Calculated properties

LaCoGe (space group P4/nmm)
functional: r²SCAN
mass density: 7.07 g/cm3
E$_{compound}$ − E$_{competing}$ phases: 37 meV/atom
cohesive energy: 4.78 eV per atom
N(E$_F$): 0.43 per eV per atom

In4As2S3 (space group Cc)
functional: r2SCAN+rVV10
V/N: 27.6 Å3/atom

MnGeO4 (space group P2/c)
functional: r²SCAN
calculated bandgap energy: 1.78 eV

Cs$_6$Te$_2$S (space group P$\bar{3}$1m)
functional: r2SCAN+rVV10
E$_f$: -1.11 eV per atom

MoCu$_2$O$_5$ (space group C2/m)
functional: r2SCAN+U
remark: the magnetic order is undecided
maximum atomic magnetic moment μ$_{max}$: 0.70 μB
μ_0M_s: 0.11 T
energetic preference for ferromagnetism over the lowest-lying alternative ordering: -6 meV per magnetic atom

ThMn2Al3 (space group P6/mmm)
functional: r²SCAN
net magnetic moment μ: 1.12 μB/atom

BaGa2GeTe5 (space group P-1)
functional: r2SCAN+rVV10
E$_f$: -0.70 eV per atom

Au$_2$BaGe (space group I$\bar{4}$2d)
functional: r2SCAN+rVV10
E$_f$: -0.37 eV per atom

TcMo$_3$O$_{11}$ (space group Cm)
functional: r2SCAN+U
net magnetization per magnetic atom after relaxation of the spin directions: 0.00 μB

Ti$_2$HfO$_5$ (space group P2$_1$/c)
functional: r2SCAN+U
maximum atomic magnetic moment μ$_{max}$: 0.65 μB
μ_0M_s: 0.00 T
energetic preference for ferromagnetism over the lowest-lying alternative ordering: -15 meV per magnetic atom

Nb$_6$MnO$_4$ (space group P4/mmm)
functional: GGA-PBEsol
G-modulus: 100 GPa
modulus of elasticity in tension: 261 GPa

ScFe2P (space group Fm-3m)
functional: HSE06
calculated bandgap energy: 1.32 eV

Au2Si3Bi (space group P1)
functional: r²SCAN
mass density: 8.68 g/cm3
E$_{compound}$ − E$_{competing}$ phases: 59 meV/atom
cohesive energy: 3.80 eV per atom
N(E$_F$): 0.18 per eV per atom

Si2Se3 (space group R-3)
functional: r2SCAN+rVV10
mass density: 3.71 g/cm3
E$_{compound}$ − E$_{competing}$ phases: 10 meV/atom
cohesive energy: 3.99 eV per atom

AlMn$_2$TaC$_2$ (space group P6$_3$/mmc)
functional: r²SCAN
mass density: 8.29 g/cm3
E$_{compound}$ − E$_{competing}$ phases: 79 meV/atom
cohesive energy: 5.83 eV per atom
N(E$_F$): 0.32 per eV per atom

Nb$_2$S$_5$ (space group Pmma)
functional: r2SCAN+rVV10
mass density: 4.14 g/cm3
E$_{compound}$ − E$_{competing}$ phases: 23 meV/atom
cohesive energy: 5.19 eV per atom
N(E$_F$): 0.24 per eV per atom